DFT results

| Compound | Symmetry | System | Method | Remark | ²⁹Si a<sub>iso</sub> [MHz] | b(²⁹Si) (A∥ = a + 2b) [MHz] |
|---|---|---|---|---|---|---|
| diamond cubic Si | Fd-3m | Au on Si's site next to C on Si's site, charge 0, spin 1/2, about Cs symmetry, nucleus: Si with 4 Si at 2.36 Å, 3.87 Å from the atom with the most spin | PBEsol on HSE06 geometries | the isotropic part lacks core polarization | -11.8 | -3.14 |
| 4H-SiC | No. 186 | Cr<sub>Si</sub>, 4H polytype, charge +1, spin 1/2, on the hexagonal site of Si, about C1 symmetry, nucleus: Si with 4 C at 1.88 to 1.91 Å, 3.1 Å from the atom with the most spin, mean of 3 alike | DD-PBE0 on HSE06 geometries | the isotropic part lacks core polarization | -15.8 | -1.02 |
| beta-Si<sub>3</sub>N<sub>4</sub> | No. 176 | Fe<sub>Si</sub>, charge -1, spin 5/2, about Cs symmetry, nucleus: Si with 4 N at 1.68 to 1.75 Å, 3.05 Å from the atom with the most spin, mean of 2 alike | r²SCAN on HSE06 geometries | the isotropic part lacks core polarization | -3.67 | -0.58 |